Computed values

Compound, Space group, Theory, min. optical phonon freq. at Γ (imag. as negative) [cm^-1]
CdHg3Se2Te2, R3m, Stillinger-Weber (force field), 29.38
ordered Zr0.5Ti1.5N, Amm2, GGA-PBEsol, 73.08
Sc2IrAl, P4/mmm, GGA-PBEsol, 135.9
Li2Cu2TiS4, I-42m, MACE-MPA-0 (machine-learned potential), 81.09